DFT results

r2SCAN+rVV10 run on Pd2Sb3Sr3 [Cmcm] finished: real part of the dielectric function at 633 nm = 5.6, imaginary relative permittivity (2nk) at 633 nm = 13
r²SCAN run on Mg3Pt3CuZn2 [P-62m] finished: real part of the dielectric function at 633 nm = -8.4, imaginary relative permittivity (2nk) at 633 nm = 14